| Crystal | Space group | System | Theory | Remark | Shear modulus (Hill average) [GPa] | Young's modulus (Hill average) [GPa] | Poisson's ratio (Hill average) | Longitudinal speed of sound in a polycrystal [km/s] | Transverse speed of sound in a polycrystal [km/s] | Elastic Debye temperature [K] |
|---|---|---|---|---|---|---|---|---|---|---|
| TiPtGe | P21/m | on the lattice of VPtGe | SevenNet-l3i5 (machine-learned potential) | doubtful: it relaxed to a cell whose proportions differ from the given one's by over 8% | 23.14 | 65.44 | 0.414 | 3.619 | 1.386 | 191.9 |